Calculated properties

* interstitially dissolved sulfur just under the stepped (321) face of molybdenum, 1.8 S atoms/nm², most stable site 2.15 to 4.3 Å deep: rev-vdW-DF2 (remark: metastable, as a structure with a displaced host atom lies over 1 eV lower) smallest of the three sulfur vibration frequencies in the rigid-lattice approximation 334 cm^-1, wavenumber ν̃ of the second highest of three localised sulfur vibrations in a static lattice 353 cm^-1, frozen-host frequency of the hardest of the three vibrational modes of the sulfur atom 558 cm^-1
* rearranged form of bare β-Si3N4(0001), one impact of a neutral 50 eV Ar atom, incident along the normal, on a line that passes 0.67 Å from N 0.5 Å below the top and 1.64 Å from Si 0.9 Å below the top, slab at 0 K, depths below the host's highest atom, negative above it: r²SCAN molecular dynamics (remark: one trajectory, not a mean) substrate kinetic energy E_k at 494.5 fs 4.10 eV
* a-GaZnO (Ga:Zn = 1:2), O atom (bonded to 4 Zn; 3.39 Å from the defect) at an O vacancy with one H 4.0 Å away (charge -1; as H on metal; the missing O was bonded to 1 Ga and 2 Zn; the metals nearest to the vacant site are Zn at 1.4 Å, Zn at 1.7 Å, Ga at 2.1 Å, Ga at 3.1 Å and Zn at 3.2 Å): r2SCAN (remark: not checked against measurements; a learned potential made the glass; metals trap two of the electrons, and in HSE06 such forms are almost never as stable as charge +1; without the cell's charged background, about 0.2 eV higher per unit of positive charge; with the core hole its sign may differ) initial-state O 1s core-level binding energy shift relative to the O average in the defect-free film -0.19 eV, initial-state O 1s core-level binding energy shift relative to the same atom in the defect-free structure 0.24 eV
* model 2 of the amorphous SiO2/amorphous InGaZnO4 heterostructure, Zn atom (bonded to 4 O at 1.86 to 2.21 Å; 2.7 Å from the defect's centre; 1.2 Å into the amorphous InGaZnO4 from the interface) at an O vacancy with added N (charge +5; 2.8 Å into the amorphous InGaZnO4 from the interface) in a stack: r²SCAN ΔSCF on HSE06 geometries (remark: atoms' shifts narrowly missed their lab check; one small model of the interface; includes a wider rearrangement of the stack; an unsure alignment; atoms move off their sites; the defect has rebonded away from its first site) Zn 2p BE shift vs. the same atom without the defect 1.41 eV
* amorphous GeS2, reaction Ge-S + NH3 → Ge-NH2 + H-S of one molecule with one Ge-S bond, at one 2.14 Å bond picked for a low transition state, with the attacked Ge bonded to 3 S, and the leaving S to 2 Ge at an angle of 100° to the bond, in the product: r²SCAN+rVV10 (remark: a learned potential made the glass; the attacked bond doesn't fully break) Ge···S separation of the attacked centre and the leaving atom 2.35 angstrom, d(Ge–N) between the attacked atom and the N from the molecule 1.82 angstrom, separation of the migrating hydrogen from the molecule-derived nitrogen 2.79 angstrom, distance between the leaving S and the transferred H 1.37 angstrom
* Ta2C (P-3m1), interstitial Ru: r2SCAN (remark: not checked against measurements) dissolution energy of Ru, referenced to bulk Ru 6.02 eV
* indium(III) phosphide (InP), Si_In-P_In associate, in its lowest form at each charge: r2SCAN (remark: the pair may not be bound) lowest eigenvalue of the elastic dipole tensor in charge state +3, with the Fermi level at the VBM (positive for lattice expansion) -11.0 eV, intermediate principal component of the defect elastic dipole in charge state +3, Fermi energy at the valence-band maximum, positive for a defect that expands the host -10.4 eV, largest principal value of the elastic dipole tensor in charge state +3 with the Fermi level at the VBM (positive for lattice expansion) -9.5 eV
* clean β-Ga2O3(010) surface, surface Ga atom (bonded to 3 O, and to O of the adsorbate; 0.1 Å below the adsorbate-free surface's top heavy atom) beside intact adsorbed EtOH, coverage 0.73 per nm²: PBEsol ΔSCF on r²SCAN+rVV10 geometries (remark: its lab check passed, but had no case like this; the surface is metastable, as it has a lower form; its calibration, in a metal, may not carry over) Ga 2p3/2 binding energy (referenced to the vacuum level of the adsorbate-free surface, calibrated to one measured line) 1122.79 eV
* Co(CO)4 adsorbate on the CoSi(100) slab with mixed Co–Si termination and a pre-existing Cl adlayer of 6.8 atoms/nm², 1.17 nm² cell: rev-vdW-DF2 (remark: the surface itself rearranges; the layer rearranges into a higher form than its reference, and a lower one may exist; a pose with a barely broken bond is lower; an adsorbed state may be short-lived; it may split as it lands) sum of net atomic Bader charges over the adsorbate -0.71 e, Δφ on adsorption -0.38 eV, highest harmonic vibrational frequency of the adsorbate 2080 cm^-1
* atomic silicon adsorbed on the Si-terminated (112) surface of WSi2 in the C11b structure, top atoms shifted to the lowest form found in the cut's own cell: r²SCAN + transition-state theory with r²SCAN vibrations (remark: this method missed its lab check on pure metals' adatoms; this form of the face wouldn't be stable in equilibrium) log10 D_defect (cm²/s) at 300 °C, ∥ [11-1] -9.5
* hydrogen interstitial (H_i) in amorphous In2O3, 180-atom sample no. 3, Fermi level at the conduction band minimum, against ½H2: HISS (remark: a learned potential made the glass; the activation energy is too high, to judge by measurements) formation energy of the most stable site plus percolation barrier for migration, charge +1 0.04 eV
* gas-phase dissociation Ni(vtms)(CO)3⁺ → Ni(CO)3 + SiMe3(vinyl)⁺, vtms: vinyltrimethylsilane: ωB97M-V//ωB97X-D3(BJ) (remark: not checked against measurements; the double hybrid and the other functionals disagree) reaction energy for dissociation at 0 K 2.85 eV
* a-InGaO (In:Ga = 3:1), O atom (bonded to 4 In; 3.31 Å from the defect) at interstitial H (charge -1; as a hydroxyl; nearest metals Ga at 2.3 Å, Ga at 2.4 Å, In at 2.8 Å, In at 3.0 Å and In at 3.1 Å): LAK on r²SCAN geometries (remark: such values missed their lab check; a learned potential made the glass; it may ionize in a larger cell; metals trap two of the electrons, and in HSE06 such forms are almost never as stable as charge +1) ¹⁷O QCC (C_Q) -2.04 MHz
* amorphous form of InGaZnO4, Zn atom (bonded to 4 O; 2.45 Å from the defect) at an O vacancy (charge +2; the missing O was bonded to 1 In, 1 Ga and 2 Zn; nearest metals Zn at 1.9 Å, Ga at 2.0 Å, Zn at 2.4 Å, In at 2.5 Å and Ga at 3.2 Å): HSE06 on r²SCAN geometries (remark: such values missed their lab check; a learned potential made the glass) C_Q(⁶⁷Zn) -28.7 MHz
* reactant complex of the gas-phase abstraction Rh(acac)(cod) + CH3 → Rh(CH3C(O)CHC(CH2)O)(cod) + CH4, doublet; acac: acetylacetonate, cod: 1,5-cyclooctadiene: ωB97X-D3(BJ) scissile C–H bond distance 1.10 angstrom, MBO(C–H) for the bond broken during the reaction 0.95, d(C–H) for the bond formed by the reaction 4.47 angstrom, MBO of the C–H bond that forms in the reaction 0.00
* N dangling bond (backed by two Si) with added CH3 near the interface of Si4O5N2 on Si(001), 4.5 Å into the amorphous Si4O5N2 from interface 2: HSE06 (remark: one site in one model; the site was built around H, so may be tight; a lower structure may be missing; not checked against measurements) passivation reaction energy (negative if exothermic) exchanging atoms with graphite and H2 molecules (Fermi level at mid-gap of Si) -1.61 eV, reaction energy for passivation by CH4 with release of 1/2 H2 (E_F at Si mid-gap, negative = exothermic) -0.24 eV
* hydroxylated α-phase Al2O3 (1-102) bearing 4.1/nm² terminal OH and 4.1/nm² bridging OH, ordered monolayer of the silanetriol C18H40O3Si (O-H* + R-Si(OH)3 → O-Si(OH)2R* + H2O, R = octadecyl), 4.11 molecules per nm², 1 per cell: rev-vdW-DF2 (remark: not checked against measurements; the silanes aren't cross-linked) average reaction energy per adsorbate (uncoated surface and gas as reference, negative = favourable) -3.14 eV, area-normalised energy of reaction between the uncoated substrate and the vapour (negative when exothermic) -12.9 eV/nm²
* I-doped ZnSe (F-43m, 6.9×10²⁰ cm⁻³, 3.12% of Se sites substituted), periodic array of neutral dopants, at the undoped r2SCAN lattice, no spin-orbit coupling: HSE06 on r²SCAN geometries (remark: not checked against measurements) Fermi level relative to the conduction band minimum in the rigid-band model of the undoped host with the same number of electrons 1.194 eV, rigid-band density of states at the Fermi level of the undoped host at the same electron concentration 1.7e+21 per eV per cm³
* SiMe3Cl adsorbed on zinc-blende ZnS(110), with one H2S for each top Zn, a third of them split into SH and H, coverage 0.82 per nm², intact: rev-vdW-DF2//r²SCAN+rVV10 (remark: not checked against measurements) binding energy to the surface (negative if bound) -0.40 eV
* clean monoclinic HfO2(001) surface, surface Hf atom (bonded to 5 O, and to O of the adsorbate; 0.8 Å below the adsorbate-free surface's top heavy atom) beside intact adsorbed H2O, coverage 0.95 per nm²: HSE06 ΔSCF on r²SCAN+rVV10 geometries (remark: its lab check passed, but had no case like this; the surface is metastable, as it has a lower form; its calibration, in a metal, may not carry over; at best metastable, as a reacted form is lower; less sure for a transition metal in a compound) Hf 4f7/2 binding energy (referenced to the vacuum level of the adsorbate-free surface, calibrated to one measured line) 22.26 eV
* H-containing amorphous SiOCN (11 at.% H, simulated as Si40O40N18C10H14), reaction Si-O + H2S → Si-SH + H-O of one molecule with one Si-O bond, at one 1.62 Å bond picked as typical, with the attacked Si bonded to 3 O and 1 N, and the leaving O to 2 Si at an angle of 120° to the bond, at the transition state: r²SCAN+rVV10 (remark: the glass is a bond-switching model; the attacked bond doesn't fully break) Bader charge on the attacked Si atom 3.14 e, partial charge (Bader) on the leaving O -1.57 e, Bader charge q of the S from the incoming molecule -0.56 e, transferred-H Bader charge 0.66 e
* α-cristobalite SiO2(101) surface with 4.9 single silanol groups per nm², band of the O-C stretch of CH3 bonded to O (2 modes per cell) at the reacting site after the step O-H* + Si(nPr)(OMe)3 → O-Si(nPr)(OMe)2* + MeOH, 1.6 nm² cell: PBEsol (remark: the product may have lower forms) average length of the stretching bonds 1.431 angstrom
* amorphous In-Ga oxide (In:Ga = 1:5), O atom (bonded to 3 Ga at 1.82 to 2.05 Å), defect-free, quenched sample 3: HSE06 on r²SCAN geometries (remark: such values missed their lab check; a learned potential made the glass) ¹⁷O QCC (C_Q) 5.20 MHz
* amorphous GeSe2, one triplet O2 molecule: rev-vdW-DF2 on r²SCAN+rVV10 geometries (remark: not checked against measurements; a learned potential made the glass; the search can miss sites where the gas takes an electron or reacts) dissolution energy at the most favourable site (referenced to the free gas, negative for binding, 5-cell median) -0.23 eV
* zinc-blende AlAs (F-43m), vacancy of As, net spin 0 μB at charge +3 and 1 μB at charge +2: HISS + one-dimensional multiphonon theory with HSE06 coupling (remark: one charge is never the lowest (negative U); other routes probably dominate; such values missed their lab check badly, and real capture can be far faster) direct non-radiative multiphonon capture cross-section for holes at 300 K, defect initially in charge state +2 1.1e-21 cm²
* gas-phase reaction Ti(NH2)(OMe)3 → Ti(OMe)3 + NH2: a collision-limit estimate on ωB97M(2)//PBE0-D3(BJ) (remark: not checked against measurements) upper bound on log10(k∞/s⁻¹) at 200 °C -18.5, upper bound on log10(k∞/s⁻¹) at 300 °C -12.0, upper bound on log10(k∞/s⁻¹) at 400 °C -7.5
* Mo(110)/wz-Al0.67Sc0.33N(0001)/Mo(110) heterostructure under short-circuit conditions, 8 cation planes thick, ordered alloy with zigzag chains of the rarer cation, bcc Mo strained to fit the film, abrupt single-domain model, with W in place of the metal of the electrode's first plane at its top interface, polarized toward the top interface: r²SCAN+rVV10 (remark: not checked against measurements) out-of-plane electric field in the film (negative when opposite to the polarization) 2.4 MV/cm
* antiferrodistortive STO, point defect Co_Ti, charge -2, spin 3/2, about Ci symmetry, nucleus: Ti with 6 O at 1.82 to 2.05 Å, 3.85 Å from the atom with the most spin, mean of 2 alike: PBEsol on HSE06 geometries (remark: some of the distortion may be the host's own) Voronoi spin population of the atom 0.004 electrons
* reaction Si(CH3)(N(CH3)2)* → N(CH3)2* + SiCH3* on W(110): rev-vdW-DF2 (remark: not checked against measurements) ΔE_r (each adsorbed species calculated separately) -0.53 eV
* Ru(0001) slab with an ordered (2×2) overlayer of O adatoms in threefold hcp positions (¼ monolayer), C atom (bonded to 2 H and 2 F) of intact adsorbed CH2F2, coverage 0.99 per nm²: r²SCAN ΔSCF on r²SCAN+rVV10 geometries (remark: not checked against measurements) work-function-corrected C 1s BE shift (adsorbate-free surface Φ added) relative to C coordinated by 2 H and 2 F in gas-phase CH2F2 -1.85 eV, C 1s initial-state CLS (vs. C bonded to 2 H and 2 F in gas-phase CH2F2, adsorbate-free surface work function added) 0.71 eV, final-state (screening) part of the C 1s shift (relative to C bonded to 2 H and 2 F in gaseous CH2F2, after adding the adsorbate-free surface's work function) -2.56 eV
* bilayer of H-WSeTe (Te-W-Se from the bottom) on H-WSeTe (Se-W-Te from the bottom) in AbA AbA stacking, sites lettered from the bottom, anions in capitals: optB86b-vdW (remark: not checked against measurements; sensitive to the choice of valence shells) total energy minus that of the AbA BcB stacking sequence 73.51 meV per unit cell, vertical separation between the closest atomic planes of neighboring layers 4.183 angstrom
* atomic Br adsorbed on Si-terminated Mo3Si(110) precovered with 11.8 Si per nm², 1.35 nm² cell: rev-vdW-DF2 (remark: the surface itself rearranges) sum of net atomic Bader charges over the adsorbate -0.63 e, Δφ on adsorption 0.21 eV, highest harmonic vibrational frequency of the adsorbate 189 cm^-1